Crystal  Space group  Case  Functional  Remark  Result
Ag2SbPS6  Cm, monoclinic  -  MS2  -  hole mass (harmonic mean over directions) 1.761 m_e
antimony telluride  R-3m, rhombohedral  isolated sheet, 3 layers  LDA (VWN)  doubtful: the gap is so narrow that the bands may be inverted  electron effective mass 0.08 m_e